amorphous SiO₂ with 4.1 OH/nm², band of the rock of CH2 bonded to C and Si (mixed with the rock of CH2 bonded to two C; the lower in wavenumber of 2 such; one mode per cell) at the reacting site after the step O-H* + Si(nPr)(OMe)3 → O-Si(nPr)(OMe)2* + MeOH, 1.5 nm² supercell
functional: DFT-PBEsol
remark: not checked against measurements; one small patch, and a learned potential made the glass; the product may have lower forms; less sure, as it couples to atoms that were held; rough, from few k-points
IIR per cell (in-plane, x + y): 14 km/mol

Si(100)-(2×1), with one NH2 and one H on each dimer, and every NH2 on the same side of the row, band of the bend of SiH bonded to three Si (4 modes per cell) at the reacting site before the step N-H* + MoO2Cl2 → N-MoO2Cl* + HCl, 1.2 nm² cell
functional: DFT-PBEsol
remark: not checked against measurements; rough, from few k-points
IIR per cell (in-plane, x + y): 1100 km/mol

amorphous Si₃N₄ with surface NH₂ (4.3 nm⁻²) and NH (4.3 nm⁻²), band of the Si-N stretch of NH bonded to two Si (mixed with the rock of NH2 bonded to Si; bend of NH bonded to two Si; one mode per cell), 1.2 nm² supercell
functional: DFT-PBEsol
remark: not checked against measurements; one small patch, and a learned potential made the glass; less sure, as it couples to atoms that were held
surface-normal component of the infrared intensity per cell: 0.1 km/mol

hydroxylated monoclinic HfO2(-111), with 2.3 terminal OH and 2.3 bridging OH per nm², band of the O-C stretch of C bonded to Mo and O (the lower in wavenumber of 2 such; one mode per cell) at the reacting site after the step Mo(CO)6 → Mo(CO)5* + CO, 1.3 nm² cell
functional: DFT-PBEsol
remark: not checked against measurements; the product may have lower forms; rough, from few k-points
IIR per cell (in-plane, x + y): 2600 km/mol

H–Ge(100)(2×1) with one Ge–H bond per dimer atom, band of the scissor of CH2 bonded to C and N (mixed with the antisymmetric deformation of CH3 bonded to C; 3 modes per cell) at the reacting site after the step Ge-H* + Hf(NEtMe)4 → Ge-Hf(NEtMe)3* + HNEtMe, 1.3 nm² supercell
functional: DFT-PBEsol
remark: not checked against measurements; the product may have lower forms
surface-normal component of the infrared intensity per cell: 0.8 km/mol